Simulation summary

We ran PBEsol on the (010) double perovskite MgLa$_{2}$TiO$_{6}$ surface (8.4 Å slab) and found that its surface energy is 1.17 J/m2.